Computed values

optB88-vdW//rev-vdW-DF2 predicts that CH3C(C)C(CH)CH3 adsorbed on Al/Ru-terminated RuAl(110) (remark: the same calculation in rev-vdW-DF2 missed its lab check) has a formation energy relative to CH4(g) and H2(g) of 4.87 eV.
r2SCAN gives a Mo atom occupying a Zn lattice site in ZnSe (remark: this charge state isn't settled) a minimum Mo–Se interatomic distance in charge state +2 of 2.46 Å, a displacement of Mo from the lattice site in charge state +2 of 0.07 Å, a minimum Mo–Se interatomic distance in charge state +1 of 2.50 Å and a displacement of Mo from the lattice site in charge state +1 of 0.11 Å.
r2SCAN gives the recoil ejection of O from the surface of clean monoclinic HfO2(-111) surface (O recoil at polar 50° from the outward normal, random open azimuth, O outermost with 2 bonds to surface Hf atoms, 1.31 nm² slab cell, 0 K) a pre-kick mean O-Hf bond length to the surface of 1.96 Å, a QTAIM charge of the kicked O atom prior to the kick of -1.20 e and a mean Bader charge on the bonded Hf neighbors before the kick of 2.60 e.
LC-ωPBE-D3(BJ)/SMD//B3LYP-D4 predicts that Ge-O bond breaking by H3PO4(aq) in GeO2 modeled as a Ge(OGeH3)(OH)2-OGeH3 cluster (explicit solvation by 3 further H2O, 1 mol dm⁻³ etchant, by an associative mechanism) (remark: this method missed its lab check) has a Gibbs free energy of activation ΔG‡ at 25 °C for the greatest climb from the reactants or any previously reached minimum of 33.8 kJ/mol and a log10(k_Eyring/s⁻¹) per bond at 25 °C with 1 mol/L etchant of 6.9.
RPBE on r2SCAN geometries predicts that vacancy-assisted Cd migration in MoC (P-6m2) (Mo-site substitutional–vacancy pair, vacancy also on the Mo site) (remark: the same calculation in r2SCAN missed its lab check) has an extrinsic diffusion activation energy (fixed vacancy concentration) of 2.69 eV.
RPBE ΔSCF on r2SCAN+rVV10 geometries gives a surface Ti atom (bonded to 5 N, and to C of the adsorbate; level with the adsorbate-free surface's top heavy atom; one of 2 alike) beside reacted NiCp2 (split into C5H5Ni (on N) and C5H5 (on Ti)) on bare TiN(100) surface (coverage = 0.86/nm2) (remark: its lab check passed, but had no case like this; its calibration, in a metal, may not carry over; other products may be lower) a Ti 2p3/2 core-level binding energy relative to E_F (calibrated against one experimental peak) of 454.93 eV.
PBEsol gives the band of the bend of OH bonded to Si (mixed with the motion of the slab's own bonds; the lower in wavenumber of 2 such; one mode per cell) at the reacting site before the step O-H* + Si2Cl6 → O-Si(SiCl3)Cl2* + HCl (SiCl3 = trichlorosilyl) on amorphous SiO2 with a surface OH density of 4.1 nm⁻² (1.5 nm² per periodic cell) (remark: not checked against measurements; one small patch, and a learned potential made the glass; less sure, as it couples to atoms that were held; rough, from few k-points) an I_IR per cell (in-plane, x + y) of 380 km/mol.
HSE06 ΔSCF on r2SCAN+rVV10 geometries gives an O atom (bonded to N and Ga of the surface) of adsorbed atomic O on bare GaN(10-10) surface (coverage = 1.01/nm2) (remark: its lab check passed, but had no case like this) an O 1s core-level binding energy (CLBE, from the surface's pre-adsorption vacuum level, aligned to one measured peak) of 535.42 eV.
HISS predicts that a Si dangling bond (backed by two Si and one Ge, a centre of the Pb family) with added F near the interface of SiO2/Si0.5Ge0.5(001) interface with the Si0.5Ge0.5 strained to Si (Si0.5Ge0.5 side of interface 1, d = 0.9 Å) (remark: one site in one model; shallow levels aren't counted; a lower structure may be missing) has an equilibrium defect charge state across the full band gap of Si0.5Ge0.5 of 0.00 e.
HISS predicts that the Sn-vacancy pair (Sn(In)–V(In)) in c-In2O3 (In sites with 6 O ligands, mean bond length 2.18 Å, and 6 O ligands, mean bond length 2.19 Å, net spin moment 1 μB when the charge is +1 and 0 μB when it is 0) (remark: one charge is never the lowest (negative U); such values missed their lab check) has a reorganization energy in charge state +1, from the optimized geometry of charge state 0 of 1.60 eV, a HR factor, q = +1, starting at the q = 0 geometry of 45, a ħΩ (charge +1, +1/0 configuration coordinate) of 33 meV, a reorganization energy in charge state 0, from the optimized geometry of charge state +1 of 1.61 eV, a HR factor, q = 0, starting at the q = +1 geometry of 47 and a ħΩ (charge 0, +1/0 configuration coordinate) of 32 meV.
G0W0@ωB97X-D3(BJ)//ωB97X-D3(BJ) gives gaseous 4-MeOC6H4NH2 (name: 4-methoxyaniline) (remark: not checked against measurements) an IE of occupied level 19, numbered from the top with degenerate levels merged of 22.1 eV, an IE of occupied level 20, numbered from the top with degenerate levels merged of 23.5 eV, an IE of occupied level 21, numbered from the top with degenerate levels merged of 25.9 eV, an IE of occupied level 22, numbered from the top with degenerate levels merged of 28.3 eV and an IE of occupied level 23, numbered from the top with degenerate levels merged of 32.2 eV.
r2SCAN ΔSCF on r2SCAN+rVV10 geometries gives a C atom (bonded to 3 H and N; C-N 1.47 Å; one of 4 alike) of intact adsorbed Sn(NMe2)4 on bare C54-TiSi2(001) (coverage 0.64 per nm²) (remark: its lab check passed, but had no case like this; the thin slab distorts; the surface is metastable, as it has a lower form; partly dissociated, with a bond stretched by over 18%; at best metastable, as a reacted form is lower) a C 1s core-level binding energy relative to E_F (calibrated against one experimental peak) of 285.44 eV.
optB88-vdW//rev-vdW-DF2 predicts that the conversion of adsorbed HCOOH and adsorbed bromine into adsorbed HCOO and adsorbed HBr on Mo(111) (remark: the same calculation in rev-vdW-DF2 missed its lab check; the path's real top is probably higher; only an estimate, as no saddle converged) has an E_a relative to separately adsorbed reactants of 1.49 eV.
r2SCAN ΔSCF on r2SCAN+rVV10 geometries predicts that a surface O atom (bonded to O and 4 La; 2.2 Å below the adsorbate-free surface's top heavy atom) beside reacted F2 (split into 2 × F (on La)) on unfunctionalized (0001) face of hexagonal La2O3 (coverage = 0.83/nm2) (remark: its lab check passed, but had no case like this; other products may be lower; a little less sure, as it converged slowly) has an O 1s core-level binding energy (CLBE, from the surface's pre-adsorption vacuum level, aligned to one measured peak) of 536.18 eV.
rev-vdW-DF2 predicts that the reaction HfH(cyclo[CCHCHCHCH])(NH)* → Hf(cyclo[CCHCHCHCH])(NH)* + H* on Hf/N-terminated HfN(100) has a Hf-H bond length in the transition state (breaking bond) of 3.40 Å, a modulus of the imaginary harmonic frequency of the transition structure on a rigid slab of 368 cm^-1, a Q_ads^TS (Bader, net) of -1.22 e and a ΔZPE‡ (forward) of -0.08 eV.
optB86b-vdW on r2SCAN geometries gives Os on Si's site in TaSi2 (P6222) (rich limits set by the pure elements or spontaneous vacancies, ignoring other compounds) (remark: not checked against measurements) a dissolution energy of Os from bulk Os (Ta-rich) of 1.21 eV and a dissolution energy of Os from bulk Os (Si-rich) of 1.89 eV.